First-principles data

γ′-Cu3Al (001) on a tetragonal BaTiO3 (100) substrate by r2SCAN+rVV10 => shortest distance across 1.86 Å, interface dipole 0.25 eV
tetragonal TaO2 (100) on a monoclinic ScTaO4 (010) substrate by r2SCAN+rVV10 => shortest distance across 2.00 Å, interface dipole 1.14 eV
Cmcm Ta3N5(110) on P3121 GeO2(10-10) by r2SCAN+rVV10 => shortest distance across 1.83 Å
cubic LuMg (100) on a monoclinic Ca3V2O8 (201) substrate by r2SCAN+rVV10 => shortest distance across 2.02 Å, interface dipole 0.09 eV